Calculated properties

Within DFT-r2SCAN, grain-boundary Ta in fcc Cu, S11 (113)[1-10] symmetric tilt boundary (substituting on the most compressed Cu site, one solute atom per 0.85 nm²) (remark: this method missed its lab check) is found to have a dopant or impurity segregation energy, bulk Cu substitutional site as zero (negative if trapped) of -0.05 eV.